rhombohedral VMoF6 [R-3], uniaxial [11-20] strain of +0.75% / DFT-HSE06 (remark: without LO-TO splitting) / highest phonon wavenumber at q = 0 (without LO–TO splitting): 627 cm^-1
tetragonal Ti4RhPd [P4/mmm], biaxial ε∥ = -2%, (001) plane / DFT-PBEsol (remark: without LO-TO splitting) / highest phonon wavenumber at q = 0 (without LO–TO splitting): 330 cm^-1
orthorhombic Hf2ZrTiO8 [Imm2] / DFT-PBEsol (remark: without LO-TO splitting) / highest phonon wavenumber at q = 0 (without LO–TO splitting): 790 cm^-1
trigonal Cs2RbCl3 [P-3m1] / DFT-r2SCAN (remark: without LO-TO splitting) / highest phonon wavenumber at q = 0 (without LO–TO splitting): 147 cm^-1